Computed values

[rVV10] NbPtS2Se2 (space group P-3m1, trigonal): volume = 22 Å3/atom
[PET-MAD-S 1.6+D3(BJ) (machine-learned potential)] Ba4AsSe2I (space group P2/m, monoclinic): volume = 38 Å3/atom